First-principles data

We ran Boltzmann transport at a constant relaxation time (r2SCAN's bands fitted to HSE06's, with spin-orbit coupling) on AuSbTe (C2/c) (temperature: 600, bands: hse06, doping: 19) and found that its thermopower at 600 K for 10¹⁹ cm⁻³ hole doping within the constant scattering time approximation is 385 μV K⁻¹, its transport effective mass at a hole density of 10¹⁹ cm⁻³ and 600 K is 0.44 mₑ, its p-type complexity factor Nv*K* at 600 K and p = 10¹⁹ cm⁻³ is 8.4, its maximum p-type power factor at 600 K (τ = 10 fs) is 55.3 μW/(cm K²), its peak thermoelectric power factor (PF) for holes along the most favourable axis at 600 K with a constant relaxation time of 10 fs is 99.7 μW/(cm K²) and its peak σS² along the most favourable axis relative to σS² along the least favourable axis at equal p-type doping (600 K) is 3.1.